DFT results

CCSD(T)//ωB97X-D3(BJ) run on gas-phase DEA reaction SiClBrI₂ + e⁻ → SiClI₂ + Br⁻ (remark: not checked against measurements) finished: thermodynamic threshold energy at 0 K = 0.39 eV
PBE0-D3(BJ)//ωB97X-D3(BJ) run on gas-phase dissociative ionization e⁻ + BMe2(SiCl3) → BMe2⁺ + SiCl3 + 2 e⁻ (remark: not checked against measurements) finished: thermodynamic threshold energy at 0 K = 9.77 eV
PBE0-D3(BJ)//ωB97X-D3(BJ) run on dissociative electron ionisation of isolated NbF₅(AsH₃) (products: NbF₅, AsH₃⁺, 2 e⁻) (remark: not checked against measurements) finished: thermodynamic threshold energy at 0 K = 10.06 eV
r2SCAN-D4//ωB97X-D3(BJ) run on the gas-phase dissociative ionization e⁻ + BO2 → BO + O⁺ + 2 e⁻ (remark: not checked against measurements) finished: thermodynamic threshold energy at 0 K = 19.48 eV
ωB97M-V//ωB97X-D3(BJ) run on the gas-phase dissociative electron attachment e⁻ + CHF=CF → CHF + CF⁻, parent molecule: 1,2-difluorovinyl radical (remark: not checked against measurements) finished: thermodynamic threshold energy at 0 K = 3.89 eV
ωB97M-V//ωB97X-D3(BJ) run on gas-phase dissociative electron attachment e⁻ + AlMe2(OCH2CF3) → AlMe(OCH2CF3)⁻ + CH3 (remark: not checked against measurements) finished: thermodynamic threshold energy at 0 K = 2.14 eV
PBE0-D3(BJ)//ωB97X-D3(BJ) run on gas-phase dissociative electron attachment e⁻ + PH(OMe) → P(OMe) + H⁻ (remark: not checked against measurements) finished: thermodynamic threshold energy at 0 K = 2.46 eV
CCSD(T)//ωB97X-D3(BJ) run on gas-phase ion-pair formation e⁻ + MoCpMe → MoCp⁺ + CH3⁻ + e⁻ (remark: not checked against measurements; some of this molecule's thresholds have a large triples correction) finished: thermodynamic threshold energy at 0 K = 8.86 eV
PBE0-D3(BJ)//ωB97X-D3(BJ) run on electron-attachment-induced ligand dissociation of gaseous Ru(CO)₃(thf) into Ru(CO)₃⁻ and THF, thf: tetrahydrofuran (remark: not checked against measurements) finished: thermodynamic threshold energy at 0 K = -0.58 eV
B2GP-PLYP-D3(BJ)//ωB97X-D3(BJ) run on gas-phase dissociative electron attachment e⁻ + SiCl3(StBu) → SiCl3⁻ + StBu (remark: not checked against measurements) finished: thermodynamic threshold energy at 0 K = 0.87 eV
CCSD(T)//ωB97X-D3(BJ) run on the gas-phase ion-pair formation e⁻ + InHEt2 → InHEt⁺ + C2H5⁻ + e⁻ (remark: not checked against measurements) finished: thermodynamic threshold energy at 0 K = 8.87 eV
B2GP-PLYP-D3(BJ)//ωB97X-D3(BJ) run on gas-phase dissociative electron attachment e⁻ + CdMe2 → CdMe + CH3⁻ (remark: not checked against measurements) finished: thermodynamic threshold energy at 0 K = 2.65 eV
PBE0-D3(BJ)//ωB97X-D3(BJ) run on gas-phase dissociative ionization e⁻ + SeMe(NHMe) → Se(NHMe)⁺ + CH3 + 2 e⁻ (remark: not checked against measurements) finished: thermodynamic threshold energy at 0 K = 10.38 eV
ωB97M-V//ωB97X-D3(BJ) run on gas-phase dissociative ionization e⁻ + GaCl(NMe3) → GaCl + NMe3⁺ + 2 e⁻ (remark: not checked against measurements) finished: thermodynamic threshold energy at 0 K = 8.28 eV
ωB97M-V//ωB97X-D3(BJ) run on the gas-phase dissociative electron attachment e⁻ + Y(MeCp)3 → Y(MeCp)2⁻ + MeCp (remark: not checked against measurements; spin-contaminated) finished: thermodynamic threshold energy at 0 K = 3.82 eV
PBE0-D3(BJ)//ωB97X-D3(BJ) run on gas-phase ion-pair formation e⁻ + SiMe3(OCH2CF3) → SiMe2(OCH2CF3)⁺ (rearranged) + CH3⁻ + e⁻ (remark: not checked against measurements) finished: thermodynamic threshold energy at 0 K = 9.95 eV